Computed values

compound, space group, case, theory, result
perovskite potassium trifluoromagnesate, Pm-3m, "Hg_K center, 1 out of 7", GGA-PBEsol, lattice parameter a 3.994 angstrom; ⟨d⟩ from the doped site to its 12 NNs 2.849 angstrom; relative change in volume per atom 0.223 %
Li₂AgIn, F-43m, "(110)-oriented surface, slab thickness = 11.5 Å", r²SCAN, work function φ 3.88 eV